ordered In0.125Al0.875N in #8, Ir_In defect, an ordered alloy by r2SCAN with HSE06 band edges (remark: spin-orbit coupling matters here, and is left out; less sure for a partly filled d or f shell; the host's gap may be too narrow) => (-/2-) defect level above the top of the valence band 4.10 eV, (-/2-) defect level below the bottom of the conduction band 0.43 eV